Computed values

At the DFT-r2SCAN level, Y₃In₅S₁₂ (P2₁/m) shows a nearest neighbours (In–S) of 2.46 Å and a nearest neighbours (Y–S) of 2.71 Å.
According to r2SCAN+U, Sr₇CaMnTi₇O₂₄ (R3m) has a nearest neighbours (Mn–O) of 1.91 Å, a nearest neighbours (Ti–O) of 1.92 Å, a nearest neighbours (Ca–O) of 2.61 Å and a nearest neighbours (Sr–O) of 2.72 Å.
At the DFT-r2SCAN level, Hf₄Ni₃As₈ (P4̄m2) shows a nearest neighbours (Ni–As) of 2.27 Å, a nearest neighbours (As–As) of 2.69 Å and a nearest neighbours (Hf–As) of 2.83 Å.
At the r2SCAN+U level, KPuVO₅ (C2/c) shows a nearest neighbours (V–O) of 1.71 Å, a nearest neighbours (Pu–O) of 2.09 Å and a nearest neighbours (K–O) of 2.61 Å.